Computed values

- stillwellite-type SrBPO5: DFT (r2SCAN) maximum phonon frequency 1269 1/cm, ω_LO,max at Γ 1269 1/cm, phonon band centre 538 1/cm, Θ_D from the first moment of the phonon DOS 1033 K, width of the widest forbidden frequency range between phonon bands 42 1/cm, vibrational zero-point energy 100.1 meV per atom
- C3H6LiO7P in P-1: r2SCAN+rVV10 maximum phonon frequency 3647 1/cm, ω_LO,max at Γ 3647 1/cm, phonon band centre 948 1/cm, Θ_D from the first moment of the phonon DOS 1818 K, width of the widest forbidden frequency range between phonon bands 1081 1/cm, vibrational zero-point energy 176.3 meV per atom
- Ni3TeO6 in R3: r2SCAN+U maximum phonon frequency 708 1/cm, ω_LO,max at Γ 696 1/cm, phonon band centre 376 1/cm, Θ_D from the first moment of the phonon DOS 722 K, width of the widest forbidden frequency range between phonon bands 21 1/cm, vibrational zero-point energy 69.9 meV per atom
- barium hafnium titanium oxide Ba3Hf2TiO9 in P-3m1: DFT (r2SCAN) maximum phonon frequency 803 1/cm, ω_LO,max at Γ 796 1/cm, phonon band centre 291 1/cm, Θ_D from the first moment of the phonon DOS 558 K, width of the widest forbidden frequency range between phonon bands 111 1/cm, vibrational zero-point energy 54.1 meV per atom
- K2Pt(NO2)4Br2 in P2_1/c: DFT (r2SCAN) maximum phonon frequency 1545 1/cm, ω_LO,max at Γ 1545 1/cm, phonon band centre 446 1/cm, Θ_D from the first moment of the phonon DOS 855 K, width of the widest forbidden frequency range between phonon bands 478 1/cm, vibrational zero-point energy 82.9 meV per atom
- barium zinc tin oxide BaZn2Sn2O7 in I4/mmm: DFT (r2SCAN) maximum phonon frequency 775 1/cm, ω_LO,max at Γ 775 1/cm, phonon band centre 303 1/cm, Θ_D from the first moment of the phonon DOS 582 K, width of the widest forbidden frequency range between phonon bands 21 1/cm, vibrational zero-point energy 56.4 meV per atom
- Gd2Si2O7 in P4_12_12: DFT (r2SCAN) maximum phonon frequency 1058 1/cm, ω_LO,max at Γ 1058 1/cm, phonon band centre 437 1/cm, Θ_D from the first moment of the phonon DOS 839 K, width of the widest forbidden frequency range between phonon bands 104 1/cm, vibrational zero-point energy 81.3 meV per atom
- cesium manganese chloride CsMnCl3 in R-3m: r2SCAN+U+rVV10 maximum phonon frequency 299 1/cm, ω_LO,max at Γ 299 1/cm, phonon band centre 132 1/cm, Θ_D from the first moment of the phonon DOS 252 K, width of the widest forbidden frequency range between phonon bands 0 1/cm, vibrational zero-point energy 24.5 meV per atom
- rock-salt TmN: DFT (r2SCAN) maximum phonon frequency 600 1/cm, ω_LO,max at Γ 559 1/cm, phonon band centre 288 1/cm, Θ_D from the first moment of the phonon DOS 553 K, width of the widest forbidden frequency range between phonon bands 0 1/cm, vibrational zero-point energy 53.6 meV per atom
- silver tantalum tungsten oxide AgTaWO6 in R3: DFT (r2SCAN) maximum phonon frequency 998 1/cm, phonon band centre 339 1/cm, Θ_D from the first moment of the phonon DOS 650 K, width of the widest forbidden frequency range between phonon bands 158 1/cm, vibrational zero-point energy 63.0 meV per atom, constant-volume specific heat capacity at 298 K 0.308 J/(g K)
- ordered Hg0.75Cd0.25S in I-42m: r2SCAN+rVV10 (remark: may be too low, without LO-TO splitting) maximum phonon frequency 297 1/cm
- calcium vanadium oxide Ca2VO3 in Immm: r2SCAN+U maximum phonon frequency 566 1/cm, ω_LO,max at Γ 566 1/cm, phonon band centre 315 1/cm, Θ_D from the first moment of the phonon DOS 603 K, width of the widest forbidden frequency range between phonon bands 0 1/cm, vibrational zero-point energy 58.5 meV per atom
- WMoTeSeS2 in P3m1: r2SCAN+rVV10 (remark: may be too low, without LO-TO splitting) maximum phonon frequency 450 1/cm
- magnesium tungsten fluoride MgWF6 in R-3: r2SCAN+U maximum phonon frequency 671 1/cm, ω_LO,max at Γ 664 1/cm, phonon band centre 284 1/cm, Θ_D from the first moment of the phonon DOS 544 K, width of the widest forbidden frequency range between phonon bands 53 1/cm, vibrational zero-point energy 52.7 meV per atom
- SbO(AsO4) in C2/c: DFT (r2SCAN) maximum phonon frequency 962 1/cm, ω_LO,max at Γ 962 1/cm, phonon band centre 423 1/cm, Θ_D from the first moment of the phonon DOS 812 K, width of the widest forbidden frequency range between phonon bands 167 1/cm, vibrational zero-point energy 78.7 meV per atom
- Fe5Ga in Cmmm: DFT (r2SCAN) maximum phonon frequency 307 1/cm, phonon band centre 208 1/cm, Θ_D from the first moment of the phonon DOS 399 K, width of the widest forbidden frequency range between phonon bands 0 1/cm, vibrational zero-point energy 38.6 meV per atom, constant-volume specific heat capacity at 298 K 0.392 J/(g K)
- silver scandium tin selenide AgScSnSe4 in Imma: r2SCAN+rVV10 (remark: may be too low, without LO-TO splitting) maximum phonon frequency 280 1/cm
- rubidium manganese oxide Rb2MnO4 in Pnma: r2SCAN+U (remark: may be too low, without LO-TO splitting) maximum phonon frequency 948 1/cm
- tin vanadium sulfide SnVS3 in Pnma: r2SCAN+rVV10 maximum phonon frequency 373 1/cm, phonon band centre 196 1/cm, Θ_D from the first moment of the phonon DOS 375 K, width of the widest forbidden frequency range between phonon bands 56 1/cm, vibrational zero-point energy 36.4 meV per atom, constant-volume specific heat capacity at 298 K 0.430 J/(g K)
- ZnCr5S8 in I-4m2: DFT (r2SCAN) (remark: may be too low, without LO-TO splitting) maximum phonon frequency 383 1/cm
- SnGe4O9 in C2: DFT (r2SCAN) maximum phonon frequency 988 1/cm, ω_LO,max at Γ 988 1/cm, phonon band centre 398 1/cm, Θ_D from the first moment of the phonon DOS 764 K, width of the widest forbidden frequency range between phonon bands 66 1/cm, vibrational zero-point energy 74.1 meV per atom
- Ho(SeO3)F in P2_1/c: DFT (r2SCAN) maximum phonon frequency 875 1/cm, ω_LO,max at Γ 875 1/cm, phonon band centre 333 1/cm, Θ_D from the first moment of the phonon DOS 639 K, width of the widest forbidden frequency range between phonon bands 106 1/cm, vibrational zero-point energy 62.0 meV per atom
- BaH2SiP4O14 in P-1: DFT (r2SCAN) maximum phonon frequency 2862 1/cm, ω_LO,max at Γ 2834 1/cm, phonon band centre 631 1/cm, Θ_D from the first moment of the phonon DOS 1210 K, width of the widest forbidden frequency range between phonon bands 1441 1/cm, vibrational zero-point energy 117.3 meV per atom
- calcium tin telluride CaSn4Te5 in Immm: r2SCAN+rVV10 maximum phonon frequency 184 1/cm, ω_LO,max at Γ 184 1/cm, phonon band centre 86 1/cm, Θ_D from the first moment of the phonon DOS 166 K, width of the widest forbidden frequency range between phonon bands 19 1/cm, vibrational zero-point energy 16.1 meV per atom